Computed values

- orthorhombic CaZrO3 in Pnma: r2SCAN ion-clamped dielectric constant 4.26, lowest optical phonon frequency at Γ 91 cm-1, maximum phonon frequency ω_max at Γ (with NAC) 770 cm-1
- tetragonal zircon BiO4V in I41/amd, no. 141: HSE06 ion-clamped dielectric constant 4.95, lowest optical phonon frequency at Γ 56 cm-1, maximum phonon frequency ω_max at Γ (with NAC) 952 cm-1
- Ag2VO2(PO4) in C2/m: HSE06 ion-clamped dielectric constant 3.86, lowest optical phonon frequency at Γ 10 cm-1, maximum phonon frequency ω_max at Γ (with NAC) 1121 cm-1
- orthorhombic gallium tin oxide Ga2SnO4 in Ama2, no. 40: r2SCAN ion-clamped dielectric constant 3.93, lowest optical phonon frequency at Γ 47 cm-1, maximum phonon frequency ω_max at Γ (with NAC) 825 cm-1
- Sr2LaSbO6 in P21/c: HSE06 ion-clamped dielectric constant 3.61, lowest optical phonon frequency at Γ 81 cm-1, maximum phonon frequency ω_max at Γ (with NAC) 713 cm-1
- inverse trirutile Cr2O6W in P42/mnm, no. 136: HSE06, on the structure from r2SCAN ion-clamped dielectric constant 5.66
- monoclinic Ge2O6Sn in C2/c, no. 15: r2SCAN ion-clamped dielectric constant 3.29, lowest optical phonon frequency at Γ 73 cm-1, maximum phonon frequency ω_max at Γ (with NAC) 1005 cm-1
- CuBC4N4 in P-43m: r2SCAN ion-clamped dielectric constant 3.12, lowest optical phonon frequency at Γ 83 cm-1, maximum phonon frequency ω_max at Γ (with NAC) 2315 cm-1
- perovskite BiInO3 in Pna21, no. 33: r2SCAN ion-clamped dielectric constant 5.45, lowest optical phonon frequency at Γ 61 cm-1, maximum phonon frequency ω_max at Γ (with NAC) 595 cm-1
- monoclinic calcium vanadium oxide Ca2V2O7 in C2/m, no. 12: HSE06 ion-clamped dielectric constant 3.25, lowest optical phonon frequency at Γ 121 cm-1, maximum phonon frequency ω_max at Γ (with NAC) 1011 cm-1
- orthorhombic Hg2MgSSe2 in Cmc21, no. 36: r2SCAN ion-clamped dielectric constant 7.25
- orthorhombic gadolinium iron oxide Gd3FeO6 in Cmc21, no. 36: HSE06, on the structure from r2SCAN ion-clamped dielectric constant 4.07
- Ba3V2O8 in R-3m: r2SCAN ion-clamped dielectric constant 3.68, lowest optical phonon frequency at Γ 41 cm-1, maximum phonon frequency ω_max at Γ (with NAC) 935 cm-1
- tetragonal LaNbO4: r2SCAN ion-clamped dielectric constant 4.33, lowest optical phonon frequency at Γ 88 cm-1, maximum phonon frequency ω_max at Γ (with NAC) 822 cm-1
- orthorhombic GeO8Ti3 in C222, no. 21: r2SCAN ion-clamped dielectric constant 5.42, lowest optical phonon frequency at Γ 126 cm-1, maximum phonon frequency ω_max at Γ (with NAC) 849 cm-1
- rhombohedral dysprosium chromium oxide Dy3CrO6 in R-3, no. 148: HSE06, on the structure from r2SCAN ion-clamped dielectric constant 3.87
- monoclinic BaO3Te in P21/m, no. 11: HSE06 ion-clamped dielectric constant 3.45, lowest optical phonon frequency at Γ 45 cm-1, maximum phonon frequency ω_max at Γ (with NAC) 783 cm-1
- trigonal GaO3Si in P-31m, no. 162: r2SCAN ion-clamped dielectric constant 3.30, lowest optical phonon frequency at Γ 190 cm-1, maximum phonon frequency ω_max at Γ (with NAC) 942 cm-1
- β-Al2TiO5 in Cmcm: HSE06 ion-clamped dielectric constant 3.63, lowest optical phonon frequency at Γ 162 cm-1, maximum phonon frequency ω_max at Γ (with NAC) 975 cm-1
- scheelite-type BaMoO4 in I41/a: r2SCAN ion-clamped dielectric constant 3.38, lowest optical phonon frequency at Γ 77 cm-1, maximum phonon frequency ω_max at Γ (with NAC) 912 cm-1
- NaCaAlF6 in P321: r2SCAN ion-clamped dielectric constant 1.91, lowest optical phonon frequency at Γ 58 cm-1, maximum phonon frequency ω_max at Γ (with NAC) 675 cm-1
- TlAlSiO4 in P21/c: r2SCAN ion-clamped dielectric constant 3.13, lowest optical phonon frequency at Γ 21 cm-1, maximum phonon frequency ω_max at Γ (with NAC) 1195 cm-1
- Ruddlesden-Popper Al2La2O7Sr in I4/mmm, no. 139: r2SCAN ion-clamped dielectric constant 4.06, lowest optical phonon frequency at Γ 96 cm-1, maximum phonon frequency ω_max at Γ (with NAC) 807 cm-1
- MgMnO3 ilmenite: HSE06, on the structure from r2SCAN+U ion-clamped dielectric constant 4.97